crystal; symmetry; case; functional; average DOS within approximately ±0.2 eV of the Fermi level [states/eV per atom]
BaAg2GaSn; P4/nmm; (100) surface, 4.7 Å film; PBEsol; 0.527